DFT results

crystal & space group & case & theory & remark & result \\
\hline
Mn3PdO8·4H2O & P-1 & - & r²SCAN+rVV10 & - & maximum atomic magnetic moment μ_max 2.52 μB; spontaneous magnetization 0.00 T; magnetic energy difference ΔE = E_other − E_FM (lowest-energy other order) -19 meV per magnetic atom \\
FePd8 & No. 71 & - & r2SCAN meta-GGA & - & Wulff-averaged surface energy 1.55 J m⁻²; ECS flatness 1.01; elongation of the Wulff shape 1.11; sphericity of the Wulff shape 0.92; energy of formation for a particle 5 nanometres in size 0.099 eV per atom \\
Mn3Pd6Pb & No. 123 & (001) face & r2SCAN meta-GGA & on the Pd side of (001), S next to Pd, H to Mn and Pd & energy of dissociatively adsorbed H2S with adjacent fragments, using the r²SCAN functional -1.15 eV \\
Cu2WO4 & C2/c & - & r2SCAN meta-GGA & - & ΔH_f -1.48 eV per atom \\
Ta9S & P4/nmm & - & r²SCAN+D4 & - & calculated density 15.54 g/cc; energy relative to competing phases 22 meV atom⁻¹; DOS at E_F 0.98 per eV per atom \\
Mg3Ga10Sn3P16 & No. 218 & - & r2SCAN meta-GGA & - & calculated density 3.84 g/cc; energy relative to competing phases 22 meV atom⁻¹; energy of cohesion 3.51 eV per atom \\
Tm2ZrNi2 & No. 12 & - & r2SCAN meta-GGA & 4f moments left out & total magnetic moment per atom 0.07 μB/atom \\
Zr3Hg2C2 & No. 166 & - & r2SCAN meta-GGA & - & K_0 126 GPa \\
MoN2 & No. 227 & (100) face & r²SCAN+rVV10 & - & E_surf 0.36 J m⁻² \\
CaLaAlTiO6 & No. 7 & (11-3) face & r2SCAN meta-GGA & - & E_surf 1.42 J m⁻² \\
Zr3Al2Si & No. 63 & - & r2SCAN meta-GGA & - & calculated density 5.12 g/cc; energy relative to competing phases 36 meV atom⁻¹; energy of cohesion 5.50 eV per atom; DOS at E_F 0.55 per eV per atom \\
Fe3Co7 & No. 65 & - & r2SCAN meta-GGA & - & K_0 201 GPa \\